formula	symmetry	case	theory	remark	result
amorphous Si3N4 with 4.3 NH2 and 4.3 NH per nm²	-	aniline adsorbed, 1.16 nm² cell	transition-state theory on optB88-vdW//r2SCAN+rVV10	not checked against measurements; one patch of a glass that a learned potential made; the reference surface relaxed to a lower form; the slab has a lower form	Arrhenius activation energy of molecular desorption at 250 °C 0.87 eV; log10[k<sub>des</sub>,mol (s⁻¹)] at 150 °C 6.8; log10[k<sub>des</sub>,mol (s⁻¹)] at 250 °C 8.8; log10[k<sub>des</sub>,mol (s⁻¹)] at 350 °C 10.1; log10[k<sub>des</sub>,mol (s⁻¹)] at 450 °C 11.1
molybdenum	Im-3m	free-standing 0.73 nm thick (111) film, 8 layers of atoms, upper face decorated with ordered fluorine adatoms (5.8 nm⁻²), J ∥ [10-1], T = 300 K, decomposed by projected weight in spheres around the atoms	r2SCAN	-	relative contribution of atomic layer 6 from the top to the ballistic conductance 17.6 %; relative contribution of atomic layer 7 from the top to the ballistic conductance 17.4 %; relative contribution of atomic layer 8 from the top to the ballistic conductance 16.8 %
W(110) (clean surface)	-	tetrakis(dimethylamido)zirconium adsorbed on a full inhibitor layer of acetylacetone (enol) (bound by Hacac → C5H7O2* + ½ H2; 2.7 per nm²), less one molecule per cell,, 1.48 nm² supercell	r2SCAN+rVV10	-	closest approach of the molecule's N to any surface W atom 2.38 angstrom; vertical distance of the precursor's Zr above the undisturbed layer's highest heavy atom 1.4 angstrom; adsorbate net charge from Bader analysis -0.01 e
2H-tungsten diselenide	-	Ag<sub>W</sub> center	DD-RSH-CAM	a lower state may be missing	free-to-bound emission linewidth at 300 K (electron capture in charge state 0) 0.18 eV
free-standing ZrO<sub>2</sub> slab (parent phase: antipolar orthorhombic Pbca, orientation: (011), cation layers: 8)	-	Miller indices referred to a 10.1 × 5.3 × 5.1 Å cell, 3 H<sub>2</sub>O adsorbed per 74 Å² surface cell on each side	r2SCAN+rVV10	not checked against measurements; sensitive to the arrangement of H	effective coordination number (ECN) in cation layer 7, counting from the face with higher E<sub>vac</sub> 6.9; effective coordination number (ECN) in cation layer 8, counting from the face with higher E<sub>vac</sub> 5.7
low-cristobalite SiO<sub>2</sub> (101) facet terminated by single silanols at 4.9/nm²	-	Hf atom (in Cl3HHfInO2; bonded to O and 3 Cl, and to O of the surface) of the adsorbed product of the step In-O-H* + HfCl4 → In-O-HfCl3* + HCl (earlier: InMe3 binds at O-H and loses Me as CH4, then H2O replaces the grafted group's Me with OH, releasing CH4 (twice)), adsorption density 0.61 nm⁻²	PBEsol ΔSCF on r2SCAN+rVV10 geometries	not checked against measurements; the product may have lower forms; less sure for a transition metal in a compound	Hf 4f7/2 CLS relative to Hf coordinated to 4 Cl in an isolated HfCl<sub>4</sub> molecule -1.47 eV
*SiFCH<sub>3</sub> → *CH<sub>3</sub> + *SiF on the Si-terminated (112) facet of tetragonal-phase WSi<sub>2</sub>	-	-	harmonic transition-state theory on rev-vdW-DF2	this method missed its lab check on barriers	log10 of the forward rate coefficient in s⁻¹ at 200 °C 0.0; log10 of the forward rate coefficient in s⁻¹ at 300 °C 2.2; log10 of the forward rate coefficient in s⁻¹ at 400 °C 3.7
InP(100)-(2×2), ending in P dimers with one H each	-	etch step *PH + HBr(g) → Br (on 2 In) + *PH-H (HBr splitting its H-Br bond), 1.39 nm² surface cell	RPBE//r2SCAN+rVV10	not checked against measurements	activation energy E<sub>a</sub>, referenced to the adsorbed state 0.56 eV; TS energy relative to separated reactants 0.54 eV; reverse activation barrier, E<sub>a</sub>,rev 1.43 eV
pristine TiN(100)	-	reaction toluidine → C7H8N* + H* (by C-H scission, with the H going to the surface's N; toluidine = p-toluidine), cell footprint 1.16 nm², gas pressure set to 10 Pa	transition-state theory on optB88-vdW//r2SCAN+rVV10	r2SCAN+rVV10 missed its lab check on sticking probabilities; the product can fall back, so it assumes a further step that takes 1 s; with estimated vibrations	log10 of the net rate per site in s⁻¹ at 150 °C, for this reaction in the absence of competing ones -12.5; log10 of the net rate per site in s⁻¹ at 250 °C, for this reaction in the absence of competing ones -10.9; log10 of the net rate per site in s⁻¹ at 350 °C, for this reaction in the absence of competing ones -11.4; log10 of the net rate per site in s⁻¹ at 450 °C, for this reaction in the absence of competing ones -11.7
gaseous SeO	-	name: selenium monoxide	ωB97M-V without VV10//ωB97X-D3(BJ)	not checked against measurements	mean static electronic polarisability 4.38 Å3
the gas-phase reaction [Al(vinyl)Cl2]2 → 2 Al(vinyl)Cl2	-	-	CCSD(T)//PBE0-D3(BJ)	not checked against measurements	enthalpy change of dissociation at 298 K 118.6 kJ mol⁻¹
bare Ru(0001)	-	reaction [C2H5O]* + Hf(NEtMe)4 → NEtMe* + [C2H5O]Hf(NEtMe)3 (Hf(NEtMe)4 = tetrakis(ethylmethylamido)hafnium) at a full inhibitor layer of ethanol (bound by EtOH → C2H5O* + ½ H2; 5.7 per nm²), less one molecule per cell,, 1.57 nm² cell, gas at 10 Pa	transition-state theory on r2SCAN+rVV10	not checked against measurements; an unconfirmed saddle; the top may be a constrained point on the way into the layer; with estimated vibrations	log₁₀ of the Arrhenius prefactor for the surface reaction starting from the adsorbed state, in s⁻¹, at 250 °C 9.7; log10 of the forward rate constant from the adsorbed state (s⁻¹) at 250 °C -2.4